First-principles data

When Br₂Cl₃In₃Na₂ [Cm] is calculated with r2SCANh+SOC (remark: doubtful: it includes the strain energy of another functional's geometry), the energy of mixing from Na2In3Br5 and Na2In3Cl5 in the C2/m structure is 0.794 meV/atom.